Computed values

Compound; Space group; Theory; Remark; ΔEf [eV atom⁻¹]
CuCo3; P4/mmm; vdW-DF; doubtful: it includes the strain energy of another functional's geometry; 0.1
tin sesquiselenide (Sn2Se3); R-3m; DFT-LDA; -; -0.4